{"compound": "Pt3 S2 Se4", "space_group": "C2/m", "system": "-0.8% isotropic strain within the (001) plane", "method": "PBE+D3(BJ)", "remark": "without LO-TO splitting", "highest zone-center phonon [cm⁻¹]": 314}
{"compound": "Al12 Mo1 Ta2 W1", "space_group": "Pmmm", "method": "PET-OMAD-S (machine-learned potential)", "lowest optical phonon at the zone centre (negative if imaginary) [cm⁻¹]": -109.0}
{"compound": "WTi3", "space_group": "R-3m", "method": "PET-OMAD-S (machine-learned potential)", "formation energy [eV per atom]": 0.05}
{"compound": "monoclinic Ba2BiTaO6", "system": "+1% isotropic strain within the (001) plane", "method": "DFT-PBEsol", "lattice constant a [Å]": 10.50, "lattice constant b [Å]": 6.069, "lattice constant c [Å]": 6.072, "density [g/cm³]": 8.046, "mean distance to the nearest neighbour [Å]": 2.160, "shortest distance from Bi to its first shell of neighbours [Å]": 2.345}